First-principles data

## nitrogen-doped HfO2, monoclinic P21/c polymorph, 3.12% anion-site substitution, 1.56% of O sites vacant as compensation, epitaxially matched to polar-phase (111) at 0% in-plane biaxial strain, oriented to minimize its own energy, Hf32O61N2 cell
HSE06 on r²SCAN+rVV10 geometries results
remark: not checked against measurements; the monoclinic phase is strongly distorted
calculated band gap (counting any defect levels): 4.86 eV

## O2(ads) on clean Rh(111), not dissociated, surface concentration 1.01E14 cm-2
r²SCAN+rVV10 results
net Bader charge on the adsorbate: -0.78 e
work function change on adsorption: 0.28 eV
magnitude of the adsorbate's Hirshfeld spin moment: 0.00 μB

## beta-brass (CuZn) (space group Pm-3m)
LAK results
remark: not checked against measurements
product ρλ of resistivity and mean free path (constant mean free path): 7.19 ×10⁻¹⁶ Ω m²

## reaction Ir(hfac)* → Ir* + hfac* on Ir(111), hfac: hexafluoroacetylacetonate
optB88-vdW//rev-vdW-DF2 results
remark: the same calculation in rev-vdW-DF2 missed its lab check; the barrier may be too low, as DFT didn't follow the whole path; DFT didn't follow the whole path
activation barrier from the adsorbed reactant: 1.27 eV

## anatase titanium dioxide, V_{Ti}-H_{i} associate, defect charge of -3
r2SCAN results
remark: such values missed their lab check
initial-state O 1s binding-energy shift from the perfect crystal (mean over 2 atoms 3.5 Å from the defect's centre): -0.20 eV
initial-state O 1s binding-energy shift from the perfect crystal (one atom 3.6 Å from the defect's centre): -0.14 eV

## iridium monosilicide (space group Pnma, No. 62), free-standing [100] NW (diameter 0.44 nm), 6 atoms/cell, cell formula Ir3Si3
r2SCAN results
remark: not checked against measurements; partly reconstructed from the ideal cut; magnetic here, unlike the bulk, perhaps spuriously
excess energy over the bulk crystal (0 K): 1.872 eV/atom
excess energy per nominal surface area (0 K): 2.34 J/m²

## otherwise clean Si(001)-2×1, strained by −1.5% in its plane, reaction SiH2Cl* → SiHCl* + H* (decomposition of an adsorbed fragment; the group's H moves to a surface Si atom that is three or more bonds from its site, and its Si atom bonds to a surface Si atom that is two bonds from its site) at the two atoms of one dimer (Si-SiH2Cl and Si-Cl), 2.29 nm² cell
r²SCAN+rVV10 results
remark: this method missed its lab check on barriers; a lower path may exist
activation barrier: 1.55 eV
reverse barrier: 2.44 eV

## wurtzite AlN alloyed with Ga and Gd at 12.5% and 12.5% of the cation sites, respectively, fully relaxed, single Al36Ga6Gd6N48 SQS, single domain
LDA results
remark: the same calculation in r2SCAN+rVV10 missed its lab check
piezoelectric constant d33: 8.3 pm/V
piezoelectric constant d31: -3.7 pm/V
piezoelectric constant d15: -5.0 pm/V
piezoelectric constant d33,f of a clamped film (along c): 5.39 pm/V

## the aqueous cleavage of the Si-Si bond of Si(OSiH3)(SiH3)2-SiH3 (a cluster model of silicon under its native oxide) by HF2⁻, 3 further explicit waters, etchant at 1 mol/L, direct path with no adduct
PBE0-D3(BJ)/SMD//B3LYP-D4 results
remark: this method missed its lab check; in ωB97M-V/SMD it lies below a neighboring minimum, so is no barrier from that side
Gibbs energy of the second transition state relative to the separated reactants (2 H transfers, 25 °C): 87.9 kJ/mol

## gas-phase unimolecular decomposition of the CHF2CF2 cation to C2HF3 + F⁺, parent molecule: 1,1,2,2-tetrafluoroethyl radical
ωB97M-V//ωB97X-D3(BJ) results
remark: not checked against measurements
dissociation energy at 0 K: 11.18 eV

## substitutional Cl at the O site in a-InGaZnO with In:Ga:Zn = 2:1:1, mean over sites, Fermi level at the conduction band minimum, against ½Cl2 and ½O2
HSE06 (relaxed in HSE06) results
remark: a learned potential made the glass; not checked against measurements; some of its traps are shallow in r2SCAN, and may ionise in a larger cell
formation energy (charge -1): 2.89 eV

## the gas-phase protolysis TiI4 + N2H4 → Ti(NH2NH)I3 + HI
r²SCAN-D4//ωB97X-D3(BJ) results
remark: the same calculation in ωB97M-V missed its lab check on activation energies
transition-state enthalpy at 298 K (relative to the separated reactants, singlet path, step 1 of 2): -33.4 kJ/mol

## amorphous In-Ga-Zn oxide (In:Ga:Zn = 10:1:1), O atom (bonded to 4 In; 3.48 Å from the defect) at interstitial H (charge -1; as a hydroxyl; nearest metals In at 2.6 Å, In at 2.6 Å, In at 2.6 Å, In at 2.7 Å and In at 3.4 Å)
r2SCAN results
remark: not checked against measurements; a learned potential made the glass; it may ionize in a larger cell; metals trap two of the electrons, and in HSE06 such forms are almost never as stable as charge +1; without the cell's charged background, about 0.2 eV higher per unit of positive charge; with the core hole its sign may differ
initial-state O 1s binding-energy shift (relative to its element's mean in the defect-free film): -0.29 eV
initial-state O 1s binding-energy shift (relative to the same atom without the defect): -0.06 eV

## bixbyite In2O3 (space group Ia-3), P on O's site, net spin 1 μB at charge +4 and 0 μB at charge +3
DD-r²SCAN results
remark: it has rearranged away from the named sites; one charge is never the lowest (negative U); such values missed their lab check
vertical emission energy if radiative (electron capture at charge +4): 0.74 eV
vertical photoionization energy (electron release from charge +3): 2.80 eV

## HfO2 (space group Pca21), Mo on Hf's site
DD-RSH-CAM results
zero phonon line (electron capture at charge +1): 4.14 eV
relaxation energy (electron capture at charge +1): 1.08 eV
mean phonon energy (electron capture at charge +1): 81 meV
lower bound on the Huang Rhys factor (electron capture at charge +1): 13.3
classical barrier to nonradiative capture (electron capture at charge +1): 2.17 eV
emission peak if radiative (electron capture at charge +1): 3.06 eV

## amorphous In-Ga-Zn oxide (In:Ga:Zn = 1:1:4), Ga atom (bonded to 4 O; 3.47 Å from the defect) at an O vacancy (charge 0; the missing O was bonded to 2 Ga and 1 Zn; nearest metals Ga at 1.4 Å, Ga at 1.6 Å, Zn at 1.7 Å, Ga at 3.1 Å and Ga at 3.5 Å)
HSE06 on r²SCAN geometries results
remark: such values missed their lab check; a learned potential made the glass
quadrupole coupling C_Q of ⁷¹Ga: 34.1 MHz

## gaseous AsH2(NH2)⁺, doublet, cation of: aminoarsine
ωB97X-D3(BJ) results
As-H distance (center to ligand): 1.503 Å
As-N distance: 1.773 Å
H-As-H angle: 108 degrees
H-As-N angle: 103 degrees

## an isolated pair of neutral Mo and Ba atoms, lowest electronic state found, relative to the separate atoms
scalar-relativistic Hartree-Fock results
remark: not checked against measurements
interaction energy (2.4 Å apart): 2.786 eV
interaction energy (2.6 Å apart): 1.659 eV

## wurtzite Al0.67Sc0.33N with B on 8.33% of the cation sites, (0001) film at +3% biaxial strain, one quasi-random Al28Sc16B4N48 cell
LDA results
remark: not checked against measurements
static permittivity perpendicular to c (at fixed strain): 11.01
static permittivity along c (at fixed strain): 21.84

## reaction of F⁻ with the Si(SiH3)3–Cl cluster model of halogen-etched Si that breaks the Si–Cl bond in water, 4 added explicit waters, c(etchant) = 1 mol/L, along the associative path
LC-ωPBE-D3(BJ)/SMD//B3LYP-D4 results
remark: this method missed its lab check
Gibbs energy of the reactant complex relative to the separated reactants (25 °C): 28.5 kJ/mol
Gibbs energy of the intermediate relative to the separated reactants (adduct, 25 °C): -15.2 kJ/mol
Gibbs energy of the product complex relative to the separated reactants (25 °C): -25.5 kJ/mol

## third transition state in the aqueous cleavage of the Si-N bond of SiF2-NH in the ring SiF2NH(SiH2NH)2 (a cluster model of silicon nitride) by HF, 3 further explicit waters, etchant at 1 mol/L, associative path; at this point: Si-O forms
ωB97M-V/SMD//B3LYP-D4 results
Si-N Wiberg bond order (bond to the leaving group): 0.50
intrinsic atomic orbital charge on the central Si: 1.94 e
intrinsic atomic orbital charge on the leaving N: -0.94 e
Si-O Wiberg bond order (forming bond): 0.05

## indium gallium zinc oxide (space group R3m, No. 160), P_{Ga} defect, ordered host, defect charge +2, carrier scattering of phonons omitted, direction-averaged
PBEsol (partly with r²SCAN force constants) + T-matrix and Boltzmann transport results
remark: the same calculation in r2SCAN missed its lab check on dopants that give free carriers; the defect's scattering is probably a little low; the real, disordered material conducts heat much less well
threshold defect concentration (lowering the lattice thermal conductivity at 300 K by 10%): 6.8e+19 cm⁻³

## Lu-substituted polar orthorhombic ZrO2 with Lu on 6.25% of cation sites and 1.56% of the O sites vacant to compensate it, (001) film, εxx = εyy = +2%, single SQS cell (Zr30Lu2O63)
PBEsol results
remark: not checked against measurements
lattice constant a: 5.366 Å
lattice constant b: 5.162 Å
lattice constant c: 5.032 Å

## gaseous PbI4⁺, doublet, cation of: lead tetraiodide
ωB97X-D3(BJ) results
shortest Pb-I distance (center to ligand): 2.630 Å
longest Pb-I distance (center to ligand): 2.756 Å
smallest I-Pb-I angle: 71 degrees
largest I-Pb-I angle: 124 degrees

## polar orthorhombic (Pca21) ZrO2 with Gd on 6.25% of the cation sites and compensating vacancies on 1.56% of the O sites, clamped to the polar phase's (001) plane at +3% biaxial strain, in its own lowest orientation, one quasi-random Zr30Gd2O63 cell
LDA results
remark: not checked against measurements
energy relative to the polar Pca21 film: -22.7 meV per formula unit

## Al6Re (space group Cmcm, No. 63), Re_{Al} defect, crystallographic site with 8 equivalent positions per conventional cell, oriented site-symmetry symbol 2..
r²SCAN + dilute-defect thermodynamics with r²SCAN vibrations results
remark: not checked against measurements
log10 of the equilibrium concentration per lattice site at 400 °C (stoichiometric crystal): -16.4
log10 of the equilibrium concentration per lattice site at 400 °C (0.2 at.% excess Al): -24.6
log10 of the equilibrium concentration per lattice site at 400 °C (0.2 at.% excess Re): -6.8

## monolayer GaSe-type AlS on a polar monolayer of CuInP2S6, √3×√3 on 1×1 cells, rotated by 30°, the polar layer strained to fit, the polar layer's dipole towards GaSe-type AlS, which lies on its side with the Cu
rev-vdW-DF2 results
remark: not checked against measurements
conduction band offset (GaSe-type AlS's edge minus the polar layer's): 0.125 eV
conduction band edge of GaSe-type AlS relative to the vacuum below the polar layer: -4.805 eV

## clean Ge(001)-(2×1) surface, εxx = εyy = −1.5%, reaction Si2H6(g) → Si2H5* + H* (dissociative adsorption) at the two atoms of one dimer (bare Ge and bare Ge), slab model with a 2.48 nm² lateral cell
rev-vdW-DF2//r²SCAN+rVV10 results
remark: r2SCAN+rVV10 missed its lab check on barriers
activation barrier (from the adsorbed state): 0.59 eV
transition-state energy (relative to the separated reactants): 0.18 eV
reverse barrier: 1.54 eV
overall barrier (largest rise from any state to a later one): 0.59 eV

## the gas-phase reaction Hf(CH3)2Cp2 + SiH(OSiH3)3 → Hf(Si(OSiH3)3)(CH3)2Cp + CpH, second reactant: a molecular model of a hydride; surface modeled: silica
PW6B95-D3(BJ)//ωB97X-D3(BJ) results
remark: not checked against measurements
reaction enthalpy at 298 K: 214.9 kJ/mol

## amorphous In-Ga-Zn oxide (In:Ga:Zn = 2:1:2), Zn atom (bonded to 5 O; to 4 O without the defect; 3.10 Å from the defect) at an O vacancy holding two H (charge +2; as one H on metal and a hydroxyl; the missing O was bonded to 1 In, 1 Ga and 2 Zn; nearest metals Zn at 1.8 Å, Zn at 2.0 Å, Ga at 2.2 Å, In at 2.9 Å and Zn at 3.3 Å)
r2SCAN results
remark: such values missed their lab check; a learned potential made the glass
quadrupole coupling C_Q of ⁶⁷Zn: 25.3 MHz
field-gradient asymmetry η: 0.45

## a-InGaZnO (In:Ga:Zn = 4:2:3), O atom (bonded to 2 In and 2 Zn at 1.98 to 2.40 Å), quenched structure 4, no defects
LAK on r²SCAN geometries results
remark: such values missed their lab check; a learned potential made the glass
quadrupole coupling C_Q of ¹⁷O: -2.03 MHz

## CsCl-type ruthenium aluminide, Sc_{Al} defect
RPBE results
remark: not checked against measurements
relaxation volume: 6.5 Å³
slope of the formation energy with tensile biaxial strain in the (001) plane: -83 meV/%
slope of the formation energy with tensile strain under uniaxial stress along [100]: -28 meV/%